Simulation summary

Crystal & Space group & Case & Functional & Remark & Result \\
\hline
P42/nmc-phase ZrO$_2$ whose cation sites are 3.12% Zn and whose O sites are 1.56% vacant, the vacancies compensating the dopant & - & clamped to the polar phase's (111) plane at -2% biaxial strain, in its own lowest orientation, one quasi-random Zr31ZnO63 cell & DFT-PBEsol & not checked against measurements & direction-averaged optical permittivity 5.50 \\
reaction Rh(acac)(CO)2* + O* → Rh(CH3C(O)CHC(CH2)O)(CO)2* + OH* on Rh(211) & - & acac: acetylacetonate & RPBE//rev-vdW-DF2 & - & activation energy relative to the separately adsorbed reactants 1.60 eV \\
amorphous phase of In-Ga-Zn-O with 3:1:1 cation stoichiometry & - & Zn atom (bonded to 4 O; 3.48 Å from the defect) at an O vacancy holding one H (charge +1; as H on metal; the missing O was bonded to 1 In and 3 Zn; nearest metals In at 2.0 Å, Zn at 2.1 Å, Zn at 2.2 Å, Zn at 2.7 Å and Zn at 3.2 Å) & HSE06 on r2SCAN geometries & such values missed their lab check; a learned potential made the glass & electric quadrupole interaction constant C_Q(⁶⁷Zn) 42.3 MHz \\
a shorted capacitor of wurtzite AlN (0001) between O-ended IrO2(101) electrodes & - & 8 cation planes thick, rutile IrO2 strained to fit the film, single domain, at the interface that the polarization points away from & r2SCAN+rVV10 & not checked against measurements; an electrode reconstructed; an interface reacted & interlayer spacing between the last cation layer of the film and the first electrode layer 1.16 Å; interface-plane rumpling on the electrode side 2.11 Å; total Bader charge in the interface-side half of the electrode slab -4.81 e/nm²; mean N Bader charge (outermost N sites of the film) -1.49 e; largest outward offset of the film's N from its terminal cation layer 2.01 Å \\
zinc-blende ZnSe & F-43m & interstitial H, charge +1, C3v symmetry & RPBE at r2SCAN's lattice & - & H-Se bond distance at the defect in the 64-site cell with one k-point 1.486 Å \\
α-Al$_2$O$_3$(0001) following HF adsorption on the bare surface to θ = 15.3 nm⁻² & - & 1.37 nm² cell & r2SCAN+rVV10 & a rebuilt layer, which a real surface needn't reach & valence band edge of the slab, referenced to the vacuum level -7.72 eV; slab E$_C$ relative to the vacuum level -2.38 eV \\
Ti(OMe)4 adsorbed on α-quartz SiO2(0001) with 9.7 geminal silanols per nm² & - & coverage 0.70 per nm², intact & r2SCAN+rVV10 & - & total Bader charge summed over the adsorbate atoms, net of nuclear charge 0.03 e; vacuum level shift upon adsorption -0.42 eV \\
amorphous Si3N4 with 4.3 NH2 and 4.3 NH per nm² & - & (cyclopentadienyl)tris(dimethylamido)hafnium adsorbed on a full inhibitor layer of butylamine (bound by BuNH2 → C4H11N*; 1.7 per nm²), 1.16 nm² cell, gas at 10 Pa & transition-state theory on ωB97M-V//r2SCAN+rVV10 & not checked against measurements; one patch of a glass that a learned potential made; the slab has a lower form; with estimated vibrations & common logarithm of the fraction of sites occupied by the intact molecule at equilibrium at 250 °C, disregarding reactions -4.1 \\